Calculated properties

Crystal  Space group  Case  Theory  Remark  Result
α-aluminum oxide  -  magnesium-calcium pair (Mg_Al–Ca_Al), charge -1, spin 1/2, about C1 symmetry, nucleus: Al with 6 O at 1.85 to 1.98 Å, 2.8 Å from the atom with the most spin  r²SCAN on HSE06 geometries  the isotropic part lacks core polarization  isotropic component of the aluminum-27 hyperfine interaction -11.5 MHz; ²⁷Al anisotropic hyperfine constant b (A∥ = a + 2b) 0.66 MHz
reaction CH* → C* + H* on Al/Cu-terminated θ-CuAl2(101)  -  -  harmonic transition-state theory on r²SCAN+rVV10//rev-vdW-DF2  the same calculation in rev-vdW-DF2 missed its lab check on barriers; the surface itself rearranges  log10 of the reverse rate coefficient in s⁻¹ per surface site at 300 °C, for unit coverages of the reacting species 3.2
Ni interstitial in a-TiSi2O6  -  q = +1, E_F = E_g/2 above the VBM, average of the lowest-energy sites of all cells  DD-PBE0 on r²SCAN geometries  not checked against measurements; a learned potential made the glass; the glass settled further in some cells  solution energy relative to a free nickel atom -3.62 eV
non-crystalline Ga-Zn oxide of metal composition Ga:Zn = 5:1  -  O atom (bonded to 2 Ga and 1 Zn; 3.27 Å from the defect) at an O vacancy holding two H (charge +2; as one H on metal and a hydroxyl; the missing O was bonded to 3 Ga; nearest metals Ga at 1.8 Å, Ga at 1.8 Å, Ga at 2.5 Å, Ga at 3.3 Å and Ga at 3.4 Å)  LAK on r²SCAN geometries  such values missed their lab check; a learned potential made the glass; the sign means little, as η is near 1  nuclear quadrupole coupling constant C_Q of ¹⁷O 3.42 MHz
niobium arsenide  I4_1md, tetragonal  free-standing 1.13 nm thick (112) film, [11-1] transport at 300 K, asymmetrically terminated film of 10 atomic planes, Nb-terminated top side decorated with ordered Cl adatoms at an areal density of 3.2 nm⁻²  RPBE on rescaled r²SCAN geometries  not checked against measurements; functionals differ widely on its moments; another spin state competes  width-normalized ballistic conductance 2.85 G₀/nm; ballistic conductance normalised to cross-sectional area 0.194 ×10¹⁵ S/m²; ballistic conductance per unit area relative to bulk 6.07; (σ/τ)/(σ/τ)_bulk at equal constant τ 3.37; relative contribution of the majority spin channel to the total ballistic conductance 52 %; ballistic conductance normalized to the clean-film value in the same crystallographic direction 0.859
Q³ α-cristobalite SiO2(101) surface (4.9 SiOH nm⁻²)  -  band of the rock of CH3 bonded to Si (the highest in wavenumber of 3 such; 3 modes per cell) at the reacting site before the step O-SiMe3* + SiH2Cl2 → O-SiH2Cl* + SiMe3Cl (earlier: SiMe3(NMe2) binds at O-H and loses NMe2 as HNMe2), 1.6 nm² per periodic cell  PBEsol  such values missed their lab check in r2SCAN+rVV10  harmonic band position averaged over modes with intensities as weights 831 cm^-1
amorphous Si4O5N2  -  reaction Si-O + H2 → Si-H + H-O of one molecule with one Si-O bond, at one 1.65 Å bond picked for a low transition state and for a low product, with the attacked Si bonded to 2 O and 2 N, and the leaving O to 2 Si at an angle of 91° to the bond  rev-vdW-DF2 on r²SCAN+rVV10 geometries  the same calculation in r2SCAN+rVV10 missed its lab check on reaction energies; a learned potential made the glass  overall reaction energy from the free gas molecule and guest-free glass to the product (negative if downhill) -0.06 eV
single Cl atom adsorbed on monolayer 1T-ZrS2  -  -  r²SCAN+rVV10  not checked against measurements  E_b of the adatom relative to the free atom (negative = bound) -0.895 eV
atomic O on Cl-precovered Rh(211) (5.6 Cl/nm²)  -  slab cell with a surface area of 1.07 nm²  rev-vdW-DF2  this method missed its lab check on clean surfaces  E_form using H2O gas and H2 gas as references 0.98 eV; change in adsorption energy relative to the clean surface (positive = weaker binding) 0.88 eV
bare RuAl(110) surface  -  C atom (bonded to H, 2 C and Co; one of 4 alike) of intact adsorbed CoCp2, adsorbate coverage of 1.00 per nm²  RPBE ΔSCF on r²SCAN+rVV10 geometries  not checked against measurements; partly dissociated, with a bond stretched by over 18%; may be in another magnetic state; at best metastable, as a reacted form is lower  work-function-corrected C 1s binding energy shift vs. C with 4 bonded H neighbours in CH4 vapour (Φ of the adsorbate-free surface added) -2.33 eV
Zr4Al3  P6/mmm, hexagonal  vacancy-oxygen pair (V_Al–O_i)  RPBE + defect scattering theory  not checked against measurements  Δρ_0,avg/c in the dilute limit 34.6 μΩ cm per at.%
niobium trialuminide  I4/mmm, tetragonal  D022 lattice held at a constant hydrostatic tension of 2 GPa and strained in tension along [100], other stresses relaxed, stress and strain counted from the hydrostatically loaded state  r²SCAN  not checked against measurements; approximate; only a few wavevectors were tested  Cauchy stress at the first lattice instability (soft-phonon type) 23.4 GPa; engineering strain at which the crystal first becomes unstable in tension 14.5 %
reaction Si2H6* → 2 SiH3* on Co/Si-terminated CoSi(100) precovered with 3.4 CO per nm²  -  slab cell with a surface area of 1.17 nm²  RPBE//rev-vdW-DF2  not checked against measurements; it may split as it lands  reaction energy E_rxn, non-interacting separate adsorbates -0.26 eV
the aqueous cleavage of the Ge-Ge bond of Ge(GeH3)3-GeH3 (a cluster model of germanium) by acid hydrolysis with H3O⁺  -  3 further explicit waters, etchant at 1 mol/L, direct path with no adduct  ωB97M-V/SMD//B3LYP-D4  this method missed its lab check; ωB97M-V's barriers for Ge and SiGe are far above those from measured etch rates  ΔG‡ component at 25 °C from the electronic energy in vacuum 125.6 kJ mol⁻¹; implicit solvation contribution to the free energy barrier at 25 °C 16.4 kJ mol⁻¹; ΔZPVE term in ΔG‡ (25 °C) -5.1 kJ mol⁻¹; thermal enthalpy contribution to ΔG‡ at 25 °C 0.1 kJ mol⁻¹; −TΔS‡ at 25 °C 56.5 kJ mol⁻¹
non-crystalline In-Zn oxide of metal composition In:Zn = 2:1  -  O atom (neighbours Zn at 1.90 Å (which has 4 O), In at 2.05 Å (5 O), In at 2.13 Å (5 O), Zn at 2.46 Å (5 O)), sample 8, generated by quenching, no defect introduced, smeared by 1 eV, energy axis anchored to the peak position measured for ZnO  r²SCAN with a full core hole  such values missed their lab check; a learned potential made the glass  rising-edge energy at 0.25 Mb in the O K-edge absorption spectrum 531.54 eV; O K-edge absorption centroid position in the 528–548 eV window 538.42 eV; 1st peak energy in O K-XANES (of 3 peaks) 532.9 eV; photon energy of O K-edge absorption peak 2 of 3 534.6 eV; position of the 3rd of 3 oxygen K-edge X-ray absorption peaks 538.2 eV
an O vacancy with added H near the interface of amorphous La2O3 on amorphous SiO2  -  6.1 Å into the amorphous La2O3 from interface 1  HSE06  one site in one model; a nearby site is lower; a lower state of another sort isn't counted; a lower structure may be missing; the passivant doesn't stay bonded at the defect; its depth differs with its charge; not checked against measurements  energy change on passivation, atoms exchanged with H2 molecules, Fermi level at midgap of amorphous La2O3 (negative if exothermic) -1.33 eV
AlFI2 + HI → AlI3 + HF TS (protolysis, gas phase)  -  on the singlet potential energy surface  ωB97X-D3(BJ)  -  Al-F distance (breaking bond) 1.78 Å; Mayer bond index of the breaking Al···F bond 0.75; H-I distance (breaking bond) 1.81 Å; Mayer bond index of the breaking H···I bond 0.62; forming Al–I bond length 2.67 Å; forming-bond Al-I Mayer BO 0.68
titanium dioxide  P4_2/mnm, tetragonal  cleavage on the (111) plane, tetragonal rutile crystal structure  r²SCAN  this method missed its lab check; may depend on the slab's thickness; the clean faces are a reconstruction, which may need heat to form; leaves out plastic flow and lattice trapping  Griffith K_Ic for the least tough crack-front direction 0.89 MPa m^0.5; ideally brittle (Griffith) mode I toughness, maximised over crack front orientation 0.99 MPa m^0.5
Sc(N(CH3)2)3 adsorbed on Al/Sc-terminated Al3Sc(111) precovered with 10.3 Sc per nm²  -  2.03 nm² cell  optB88-vdW//rev-vdW-DF2  the same calculation in rev-vdW-DF2 missed its lab check on clean surfaces  adsorption energy E_ads (negative = bound) -4.71 eV; change in adsorption energy relative to the clean surface (positive = weaker binding) -1.78 eV
hafnon (hafnium silicate)  -  titanium-fluorine pair (Ti_Hf–F_O), charge 0, spin 1/2, about Cs symmetry, nucleus: Si with 4 O at 1.62 to 1.63 Å, 3.45 Å from the atom with the most spin  r²SCAN on HSE06 geometries  -  spin density integrated over the atom's Voronoi cell 0.002 electrons
vanadium adatom on tungsten (100)  -  -  PBEsol  the same calculation in r2SCAN+rVV10 missed its lab check on barriers  E_a for hopping along the fast-diffusion direction 1.342 eV; hopping diffusion barrier along the second easiest direction 2.001 eV; adatom–substrate atom exchange barrier 2.035 eV
palladium cluster containing 6 atoms, supported on iridium(111)  -  lowest-energy flat-lying configuration  r²SCAN+rVV10  -  shortest Pd-Pd internuclear distance in the cluster 2.74 Å; closest contact with a surface Ir atom 2.63 Å; q_B(cluster) -0.09 e; total Hirshfeld spin moment of the cluster 0.0 Bohr magnetons; adhesion energy of the cluster to the support, without cluster relaxation energy (positive = attractive) 16.21 eV
PbSnSeTe in SnS-type monolayer form, Sn and Te up, Pb and Se down  -  coherent polarization switching at fixed lattice, s = path length over all atoms  r²SCAN+rVV10  not checked against measurements  polar displacement of the metal atoms along the armchair direction at s = 0.04 Å 0.12 Å; polar displacement of the metal atoms along the armchair direction at s = 0.09 Å 0.09 Å; polar displacement of the metal atoms along the armchair direction at s = 0.13 Å 0.06 Å; polar displacement of the metal atoms along the armchair direction at s = 0.17 Å 0.02 Å; polar displacement of the metal atoms along the armchair direction at s = 0.21 Å -0.01 Å; polar displacement of the metal atoms along the armchair direction at s = 0.27 Å -0.06 Å
hafnium carbide  Fm-3m, cubic  interstitial boron atom, minimum-energy position, 3 C and 1 Hf around B, α-B (rhombohedral) as the reservoir  r²SCAN+rVV10 on rescaled r²SCAN geometries  not checked against measurements  E_sol (no ZPE) 2.97 eV
the gas-phase dissociative electron attachment e⁻ + WO2(OtBu)2 → WO(OtBu)2⁻ + O  -  -  B2GP-PLYP-D3(BJ)//ωB97X-D3(BJ)  not checked against measurements  thermodynamic energy threshold E_thr at 0 K 6.77 eV
wurtzite GaN  P63mc  Ca on Ga's site next to Mn on Ga's site, in its lowest form at each charge  HSE06  not checked against measurements  lowest diagonal component of the elastic dipole tensor in its principal axes, for charge state -1 and a Fermi level at the valence band edge (positive if it swells the crystal) 11.0 eV; middle principal elastic dipole moment at charge -1, Fermi level at VBM (sign convention: positive expands the crystal) 16.6 eV; maximum principal elastic dipole, charge -1, E_F − E_VBM = 0 (positive for expansion) 17.7 eV
w-Al0.67Sc0.33N:Y with Y at 16.7% of cation sites  -  biaxially strained (0%) (0001) film, single Al24Sc16Y8N48 SQS, coherent polarization reversal through the layered hexagonal phase  r²SCAN  the same calculation in r2SCAN+rVV10 missed its lab check; real films switch at far lower fields  E_c (intrinsic, max. path slope, forward) 18.7 MV/cm; intrinsic coercive field from max. dE/dP along the path, backward switching 19.3 MV/cm
zinc-blende GeSi  F-43m  W on Ge's site, ordered model, charge -2  HSE06 (partly with r²SCAN force constants) + T-matrix  not checked against measurements; from a small supercell, whose images affect the defect strongly; the real, disordered material conducts heat much less well  first (lowest) phonon-scattering resonance frequency, from phase shifts, whether sharp or broad 2.3 THz
gas-phase oxidative addition Ru(dmbd)(CO)2 + CH3OH → RuH(CH3O)(dmbd)(CO)2  -  dmbd: 2,3-dimethylbutadiene  PBE0-D3(BJ)//ωB97X-D3(BJ)  the same calculation in ωB97M-V missed its lab check on transition metals' reaction enthalpies; a species has a lower, rearranged form  ΔH of reaction at 298 K 13.0 kJ mol⁻¹
adsorbed Si2H6 on an unsupported WS2 monolayer  -  adsorbed as the whole molecule, 0.72 per square nanometre  r²SCAN+rVV10  -  surface deformation energy 0.00 eV; ΔE_def of the adsorbate 0.05 eV; adsorbate-surface interaction energy E_int at the adsorbed geometry -0.32 eV; nonlocal correlation contribution to the adsorption energy (dispersion) -0.24 eV
zirconium disilicide  Cmcm, orthorhombic  substitutional tin on the silicon site, most favorable crystallographically distinct site  PBEsol on r²SCAN geometries  not checked against measurements  solution energy of Sn relative to bulk Sn and bulk Si 0.72 eV
bare GaAs(110)  -  Cl atom (bonded to Ga of the surface) of reacted SiHCl3 (split into Cl2HSi (on As) and Cl (on Ga)), coverage 0.74 per nm²  r²SCAN ΔSCF on r²SCAN+rVV10 geometries  not checked against measurements; other products may be lower  Cl 2p3/2 BE shift (reference: Cl attached to Si in SiHCl3 vapor) -3.74 eV; initial-state contribution to the Cl 2p3/2 core-level shift relative to Cl bonded to Si in gas-phase SiHCl3 -1.48 eV; final-state contribution to the Cl 2p3/2 core-level shift relative to Cl bonded to Si in gas-phase SiHCl3 -2.26 eV